Calculated properties

When orthorhombic lead zirconate is calculated with HSE06, the theoretical band gap E_g is 3.85 eV.
When orthorhombic Sr5Ge2Te2 [#64] is calculated with r²SCANh, the theoretical band gap E_g is 1.51 eV.
When orthorhombic barium uranate [#57] is calculated with r²SCANh, the theoretical band gap E_g is 3.45 eV.
When Zn3GaOF7 [Imm2] is calculated with HSE06, the theoretical band gap E_g is 4.54 eV.
When monoclinic W2SiS6 [#3] is calculated with an optimally tuned hybrid with spin-orbit coupling, the theoretical band gap E_g is 2.16 eV.
We ran HSE06 on triclinic Mg2S2Cl3 [#2] and found that its theoretical band gap E_g is 3.21 eV.
When Au2GaAlO4 [P-3m1] is calculated with HSE06, the theoretical band gap E_g is 1.36 eV.
When Na5Mo7Si4N18 [P3m1] is calculated with r2SCAN, the theoretical band gap E_g is 0.00 eV.
We ran HSE06 on triclinic CsAlAs2SeS4 [#1] and found that its theoretical band gap E_g is 2.70 eV.
When cubic Zn3Ga6Al4Ge3P16 [#218] is calculated with HSE06, the theoretical band gap E_g is 2.16 eV.
When zinc aluminate spinel is calculated with DD-RSH-CAM with spin-orbit coupling, the theoretical band gap E_g is 7.92 eV.
When Ba7Sr6Hg(O2)14 [P1] is calculated with DD-r²SCANH with spin-orbit coupling, the theoretical band gap E_g is 4.67 eV.